Computed values

LAK gives the calcium cadmium arsenide CaCd2As2 in P-3m1 (remark: doubtful: the result may have an error that comes from the set-up or the analysis) a lowest ω_opt(Γ) (< 0 if imaginary) of 59.19 1/cm.